Q: What does MS0 give for arsenic replacing bismuth in RbNa2Bi (space group Pmmn) (25% As doping)?
A: The calculated ε(lowest unoccupied) − ε(highest occupied) is 0.181 eV.

Q: What does DFT (r2SCAN) give for the (10-10) surface of Sc4PdNi3 (space group R-3m) (3.9-Å-thick slab)?
A: The E_vac − E_F is 2.85 eV.

Task: estimate the DFT (r2SCAN) result for MoNb2W5 (space group Cmcm).
Answer: D(E) averaged from about 0.4 eV below to about 0.4 eV above E_F 0.410 states/eV per atom

Task: estimate the OFR2 result for a neutral interstitial hydrogen atom in Y10Sn3As3 (space group P-62m) (32-atom host supercell).
Answer: D(E) averaged from about 0.4 eV below to about 0.4 eV above E_F 0.685 states/eV per atom